First-principles data

With LAK on r2SCAN geometries, we obtain for an O atom (bonded to 1 Ga and 2 Zn; 3.36 Å from the defect) at an O vacancy (charge 0; the missing O was bonded to 2 Ga and 2 Zn; nearest metals Ga at 1.5 Å, Ga at 1.6 Å, Zn at 2.5 Å, Zn at 3.3 Å and Zn at 3.6 Å) in amorphous InGaZnO4 with a low mass density of 5.24 g cm⁻³ (remark: such values missed their lab check; a learned potential made the glass; the sign means little, as η is near 1) a ¹⁷O C_Q of -3.14 MHz.